We ran DD-RSH-CAM on P replacing Ti (PTi) in rhombohedral BaTiO3 [R3m] (remark: this charge state isn't settled) and found that its distance from the P atom to its nearest neighbour, O (charge +1) is 1.52 Å, its displacement of the P atom from the lattice site (charge +1) is 0.53 Å, its distance from the P atom to its nearest neighbour, O (charge 0) is 1.52 Å and its displacement of the P atom from the lattice site (charge 0) is 0.51 Å.

When dissociation of adsorbed Al(CH3)2Cl into adsorbed Al(CH3)Cl and CH3 on the Al-terminated (110) surface of D0₂₃ ZrAl3 is calculated with RPBE//rev-vdW-DF2 (remark: this method puts whole depositions too far uphill), the reaction energy (each species adsorbed separately) is -0.20 eV.

When B on Al's site next to Si on Al's site in wurtzite AlN [P63mc] (charge +1, C1 symmetry, atom: the defect's Si, with 4 N as neighbours) is calculated with DFT-r2SCAN, the single-atom (Einstein) wavenumber (stiffest axis, with all other atoms held) is 598 cm-1, the single-atom (Einstein) wavenumber (middle axis, with all other atoms held) is 539 cm-1 and the single-atom (Einstein) wavenumber (softest axis, with all other atoms held) is 530 cm-1.

When the C-S pair (CGe–SGe) in Ge-I (at the measured lattice, charge +1, C3v symmetry, local vibrational mode: the highest of 2, 2-fold degenerate) is calculated with DFT-PBEsol, the harmonic wavenumber (64-site cell, one k-point) is 658 cm-1.